Within r2SCAN+rVV10, amorphous Hf–Al–O (26.7 at.% Hf, 8 at.% Al and 65.3 at.% O) (remark: a learned potential made the glass; this method failed its lab check; its conductivities tend to be low) is found to have a 100 K thermal conductivity by the Allen-Feldman (AF) method of 0.387 W/m-K, a 150 K thermal conductivity by the Allen-Feldman (AF) method of 0.548 W/m-K, a 200 K thermal conductivity by the Allen-Feldman (AF) method of 0.677 W/m-K, a 250 K thermal conductivity by the Allen-Feldman (AF) method of 0.774 W/m-K, a 400 K thermal conductivity by the Allen-Feldman (AF) method of 0.936 W/m-K and a 500 K thermal conductivity by the Allen-Feldman (AF) method of 0.988 W/m-K.

Within r2SCAN+rVV10, amorphous GaGeS (atomic ratio Ga:Ge:S = 14:11:75) (remark: a learned potential made the glass; this method failed its lab check; its conductivities tend to be low) is found to have a 600 K thermal conductivity by the Allen-Feldman (AF) method of 0.196 W/m-K.